First-principles data

Compound & Symmetry & System & Theory & Remark & E$_{vac}$ − E$_{CBM}$ [eV] & experiment \\
\hline
β-Si$_3$N$_4$ (0001) surface & - & 4.4 Å thick & SCAN & - & 4.62 & Si3N4 (amorphous): electron affinity 2.1 eV \\
KNO3 & R3m & (11-20) surface, 8.3 Å film & PBE0@PBE & - & 1.88 & - \\
Ga2S2Se & Imm2 & (100) surface, 5.6 Å film & LDA & - & 4.36 & - \\
wurtzite AlP & P63mc & (11-20) surface, 5.8 Å film & GGA-PBEsol & - & 4.56 & - \\
CrBr3 & R-3 & sheet, 1 layer & LDA & - & 5.06 & - \\
Sb2SeTe2 & - & sheet & HSE06 & doubtful & 4.17 & - \\
ferruccite (NaBF$_4$) & Cmcm, No. 63 & (001) surface plane, 6.9 Å thick & GGA-PBE & - & 1.73 & - \\
ordered GeS$_{0.5}$Se$_{0.5}$ & P2$_1$/m, No. 11 & sheet, 2 layers thick & LAK & - & 3.29 & - \\
LiSrSbS$_3$ (010) surface & P2$_1$/c, No. 14 & 12.4 Å thick & HSE06@PBE & - & 3.58 & - \\
GeSb$_2$Se$_2$Te$_2$ & - & Va$_{Ge}^{0}$ center in a sheet, 28-atom supercell & GGA-PBE & doubtful & 5.04 & - \\
chalcopyrite CuGaS$_2$ (110) surface & I-42d, No. 122 & 5.6 Å thick & r²SCAN & - & 4.42 & - \\
PbSnS$_2$ & Amm2, No. 38 & sheet, 3 layers thick & LDA & doubtful & 3.03 & - \\
Sn$_2$Sb$_2$Se$_5$ (010) surface & Cm, No. 8 & 5.9 Å thick & GGA-PBE & - & 3.64 & - \\
PtZnO$_2$ & P4/nmm, No. 129 & sheet, 3 layers thick & rev-vdW-DF2 & - & 5.22 & - \\
CrPS$_4$ & C2/m, No. 12 & sheet, 2 layers thick & HSE06 & - & 4.53 & - \\
Bi$_2$Sb$_2$SeS$_5$ & - & sheet & revPBE+D3(BJ) & doubtful & 5.17 & - \\
tetragonal beta-Bi$_2$O$_3$ (001) surface & - & 11.1 Å thick & GGA-PBEsol & - & 4.82 & - \\
ordered Sn$_{2.5}$Ge$_{0.5}$C$_2$ (11-20) surface & R3m, No. 160 & 7.5 Å thick & LDA & - & 4.26 & - \\
zircon-type ThSiO$_4$ (100) surface & - & 10.7 Å thick & HSE06 & - & 2.03 & - \\
MgTiO3 & - & (0001) film, about 9 Å thick & r2SCAN+rVV10 & - & 2.22 & - \\
MgBrI & P3m1 & sheet, 3 layers & PBE+D3(BJ) & doubtful & 2.88 & - \\
MgZnO2 & P3m1 & (11-20) surface, 6.5 Å film & r²SCAN & - & 3.29 & - \\
ordered GaP$_{0.5}$As$_{0.5}$ (11-20) surface & P3m1, No. 156 & 7.8 Å thick & GGA-PBEsol & - & 3.88 & - \\
beta-Li2SO4 & P21/c & (100) surface, 8.1 Å film & PBE+D3(BJ) & - & 1.27 & - \\